DFT results

| Crystal | Space group | Case | Theory | Remark | Result |
|---|---|---|---|---|---|
| Hf₂Ge | I4/mcm | (101) facet, 4.1 Å thin film | r²SCAN | - | mean NN distance 2.769 Å; height difference between the highest and lowest nuclei in the film 2.532 Å; separation of the closest pair of atoms 2.754 Å |
| Cs₂AgCl | Cmcm | (001) facet, 14.6 Å thin film | r²SCAN | - | surface energy σ 0.2 J/m^2 |
| TiCo₂Al₃ | P4/mmm | - | MACE-MPA-0 (machine-learned potential) | - | Voigt–Reuss–Hill shear modulus 93.13 GPa; isotropic Young's modulus in the Voigt–Reuss–Hill (VRH) scheme 236.2 GPa; C11 257.0 GPa; C12 116.0 GPa; C13 135.9 GPa; C33 237.5 GPa |
| Mg2AlGaS5 | C2/m | - | r2SCAN+D3(BJ) | - | density 2.866 g/cm³; mean NN distance 2.322 Å; a-axis lattice constant 30.96 Å; length of lattice vector b 3.676 Å; lattice constant c 6.358 Å; interaxial angle β in the conventional cell 101.8 deg |
| Mn₂Zr₃S₈ | C2/m | - | r²SCAN | - | enthalpy of formation -1.6 eV/atom |
| PtPd₃Bi₈ | R3̄ | - | optB86b-vdW | - | electronic density of states near the Fermi level (within about 0.4 eV) 0.475 states/eV per atom |
| ZrCu₇Al₅ | C2 | point defect V_Cu (q = 0) (site 1 of 3), pure-element reservoirs, 26-atom supercell | optB86b-vdW | doubtful: it includes the strain energy of another functional's geometry | E_f 1.5 eV |
| A15 Mo₃Ir | - | point defect Ti_Mo, 1 in every 24 substituted | r2SCAN+D3(BJ) | - | substitution energy E_sub -1.2 eV |
| InS | Pnnm | point defect Ir_S, 1 in every 16 substituted | HSE06 | - | substitution energy E_sub 3.5 eV |
| Zr₃Se₄ | C2/m | (110) facet, 10.4 Å thin film | HSE06 | - | electronic density of states near the Fermi level (within about 0.2 eV) 0.325 states/eV per atom |
| In₂Ga₃AlAs₆ | Pmm2 | point defect Se_As (site 4 of 4), 1 in every 12 substituted | r2SCAN+D3(BJ) | - | calculated largest energy gap near the Fermi level 0.439 eV; calculated highest occupied to lowest unoccupied eigenvalue gap 0.000 eV |
| GeI₂ | P6₃mc | - | r2SCAN+rVV10 | - | electron effective mass 0.30 m_0 |